[LAK on r2SCAN geometries] amorphous Ga-Zn-O with Ga:Zn = 1:1, metal atom (of those within 4 Å) whose 1s level changes most at interstitial H (charge +1) (remark: such values missed their lab check; a learned potential made the glass; some sites include a lasting rearrangement of the glass): mean abs(C_Q) of ⁶⁷Zn for 14 sites with Zn as that atom = 29.9 MHz, minimum absolute nuclear quadrupole coupling constant C_Q of zinc-67 among 14 sites where that atom is zinc = 12.4 MHz, ⁶⁷Zn C_Q magnitude (max of 14 Zn sites) = 50.7 MHz, variability (1 SD) in the magnitude of the ⁶⁷Zn QCC (C_Q) across 14 Zn-occupied sites = 12.2 MHz, average magnitude of C_Q(⁷¹Ga) over 18 such Ga sites = 16.2 MHz, lowest gallium-71 quadrupolar coupling magnitude C_Q across 18 sites where the atom is gallium = 4.7 MHz
[r2SCAN] a-InGaZnO (In:Ga:Zn = 1:3:2), metal with a share of the trapped electrons at an O vacancy (charge 0) (remark: such values missed their lab check; a learned potential made the glass; some sites include a lasting rearrangement of the glass): mean abs(C_Q) of ⁶⁷Zn for 7 sites with Zn as that atom = 21.5 MHz, minimum absolute nuclear quadrupole coupling constant C_Q of zinc-67 among 7 sites where that atom is zinc = 12.8 MHz, ⁶⁷Zn C_Q magnitude (max of 7 Zn sites) = 36.5 MHz, variability (1 SD) in the magnitude of the ⁶⁷Zn QCC (C_Q) across 7 Zn-occupied sites = 7.9 MHz, average magnitude of C_Q(⁷¹Ga) over 35 such Ga sites = 18.6 MHz, lowest gallium-71 quadrupolar coupling magnitude C_Q across 35 sites where the atom is gallium = 5.4 MHz
[r2SCAN] amorphous In-Ga-Zn oxide (In:Ga:Zn = 4:1:1), metal atom (of those within 4 Å) whose 1s level changes most at an O vacancy (charge +2) (remark: such values missed their lab check; a learned potential made the glass; some sites include a lasting rearrangement of the glass): mean abs(C_Q) of ⁶⁷Zn for 7 sites with Zn as that atom = 32.5 MHz, minimum absolute nuclear quadrupole coupling constant C_Q of zinc-67 among 7 sites where that atom is zinc = 17.2 MHz, ⁶⁷Zn C_Q magnitude (max of 7 Zn sites) = 52.3 MHz, variability (1 SD) in the magnitude of the ⁶⁷Zn QCC (C_Q) across 7 Zn-occupied sites = 14.0 MHz
[HSE06 on r2SCAN geometries] a-InGaZnO (In:Ga:Zn = 3:2:1), metal with a share of the trapped electrons at an O vacancy (charge 0) (remark: such values missed their lab check; a learned potential made the glass): mean abs(C_Q) of ⁶⁷Zn for 5 sites with Zn as that atom = 21.4 MHz, minimum absolute nuclear quadrupole coupling constant C_Q of zinc-67 among 5 sites where that atom is zinc = 11.5 MHz, ⁶⁷Zn C_Q magnitude (max of 5 Zn sites) = 28.3 MHz, variability (1 SD) in the magnitude of the ⁶⁷Zn QCC (C_Q) across 5 Zn-occupied sites = 6.4 MHz